Calculated properties

- gas-phase Ga(OH)2⁺ production via e⁻ + Ga(OH)3 → Ga(OH)2⁺ + OH + 2e⁻: ωB97M-V//ωB97X-D3(BJ) (remark: not checked against measurements) thermodynamic threshold energy at 0 K 12.06 eV
- the gas-phase dissociative ionization e⁻ + RuH2(PF3)2 → RuH(PF3)2 + H⁺ + 2 e⁻: r²SCAN-D4//ωB97X-D3(BJ) (remark: not checked against measurements) thermodynamic threshold energy at 0 K 16.47 eV
- the gas-phase ion-pair formation e⁻ + MgCl(NHMe) → Mg(NHMe)⁺ + Cl⁻ + e⁻: r²SCAN-D4//ωB97X-D3(BJ) (remark: not checked against measurements) thermodynamic threshold energy at 0 K 8.31 eV
- gas-phase dissociative ionization e⁻ + borazine → H5B3N3 (SMILES [B]1NBNBN1) + H⁺ + 2 e⁻: B2GP-PLYP-D3(BJ)//ωB97X-D3(BJ) (remark: not checked against measurements) thermodynamic threshold energy at 0 K 18.11 eV
- gas-phase electron-impact dissociative ionization e + RhCl2 → RhCl⁺ + Cl + 2e: ωB97M-V//ωB97X-D3(BJ) (remark: not checked against measurements) thermodynamic threshold energy at 0 K 12.08 eV
- gas-phase ion-pair formation e⁻ + MgCpH → MgCp⁺ + H⁻ + e⁻: r²SCAN-D4//ωB97X-D3(BJ) (remark: not checked against measurements) thermodynamic threshold energy at 0 K 8.84 eV
- electron-induced heterolytic cleavage of gas-phase HfO into the Hf cation and the O anion: CCSD(T)//ωB97X-D3(BJ) (remark: not checked against measurements; includes a large, rough spin-orbit shift; an atom's spin-orbit lowering may be too small) thermodynamic threshold energy at 0 K 13.48 eV
- gas-phase dissociative electron attachment e⁻ + La(tBu)Cl2 → La(tBu)Cl + Cl⁻: B2GP-PLYP-D3(BJ)//ωB97X-D3(BJ) (remark: not checked against measurements) thermodynamic threshold energy at 0 K 1.87 eV
- ion-pair production in the gas phase (e + BH2I → BHI⁺ + H⁻ + e): PBE0-D3(BJ)//ωB97X-D3(BJ) (remark: not checked against measurements) thermodynamic threshold energy at 0 K 11.08 eV
- gas-phase DEA reaction NiOCl + e⁻ → NiCl⁻ + O: r²SCAN-D4//ωB97X-D3(BJ) (remark: not checked against measurements; a ground state's spin is unsure) thermodynamic threshold energy at 0 K 2.63 eV
- gas-phase dissociative ionization e⁻ + Nb(NtBu)F3 → NbF3 + NtBu⁺ (rearranged) + 2 e⁻: B2GP-PLYP-D3(BJ)//ωB97X-D3(BJ) (remark: not checked against measurements; a ground state's spin is unsure) thermodynamic threshold energy at 0 K 12.02 eV
- gas-phase dissociative electron attachment e⁻ + AlMe2(tBu) → AlMe2⁻ + tBu: r²SCAN-D4//ωB97X-D3(BJ) (remark: not checked against measurements) thermodynamic threshold energy at 0 K 1.88 eV
- the gas-phase dissociative electron attachment e⁻ + AuMe(PH3) → Au(PH3)⁻ + CH3: r²SCAN-D4//ωB97X-D3(BJ) (remark: not checked against measurements) thermodynamic threshold energy at 0 K 1.64 eV
- the gas-phase dissociative electron attachment e⁻ + SnCl3(OAc) → SnCl3⁻ + OAc: r²SCAN-D4//ωB97X-D3(BJ) (remark: not checked against measurements) thermodynamic threshold energy at 0 K -0.73 eV
- gas-phase dissociative electron attachment e⁻ + HfMeF3 → HfF3⁻ + CH3: r²SCAN-D4//ωB97X-D3(BJ) (remark: not checked against measurements) thermodynamic threshold energy at 0 K 2.22 eV
- the gas-phase ion-pair formation e⁻ + WF5(OtBu) → WF4(OtBu)⁺ (as loosely held pieces) + F⁻ + e⁻: ωB97M-V//ωB97X-D3(BJ) (remark: not checked against measurements) thermodynamic threshold energy at 0 K 8.70 eV